DFT results

| Compound | Symmetry | System | Method | Remark | Result |
|---|---|---|---|---|---|
| Ta2Nb9 | C2/m | (001) surface, 12.4 Å film | HSE | - | electronic density of states near the Fermi level (within about 0.2 eV) 1.042 states/eV per atom |
| MnScGe | P4/nmm, tetragonal | (001) slab, d<sub>slab</sub> = 6.7 Å | PBEsol+SOC | - | electronic density of states near the Fermi level (within about 0.2 eV) 0.329 states/eV per atom; maximum local spin moment 1.989 μB; maximum magnitude of the site-projected orbital moment 0.016 μB |
| CaIrO<sub>3</sub> (calcium iridate) | R-3, rhombohedral | (0001) slab, d<sub>slab</sub> = 19.4 Å | optB88-vdW | - | electronic density of states near the Fermi level (within about 0.2 eV) 0.557 states/eV per atom; DOS spin polarization near E<sub>F</sub> -46.97 %; maximum local spin moment 0.621 μB |
| Al<sub>4</sub>Ta<sub>2</sub>Zr | I4/mmm, tetragonal | (101) slab, d<sub>slab</sub> = 12.6 Å | r2SCAN+SOC | - | electronic density of states near the Fermi level (within about 0.2 eV) 0.492 states/eV per atom |
| Mg<sub>2</sub>Si (dimagnesium silicide) | P-62m, hexagonal | (10-10) slab, d<sub>slab</sub> = 6.1 Å | HSE | doubtful | electronic density of states near the Fermi level (within about 0.2 eV) 0.476 states/eV per atom |
| LuAuSi | P-6m2 | (11-20) surface, 6.4 Å film | r²SCAN | doubtful | electronic density of states near the Fermi level (within about 0.2 eV) 0.326 states/eV per atom |
| CuY<sub>2</sub>As<sub>2</sub> | - | (11-20)-cut slab, film thickness ~8 Å, plane indexed on the ordered lattice | N12 | - | electronic density of states near the Fermi level (within about 0.2 eV) 0.575 states/eV per atom |
| CeNi2As2 | P4/nmm | - | optPBE-vdW | - | electronic density of states near the Fermi level (within about 0.2 eV) 1.503 states/eV per atom |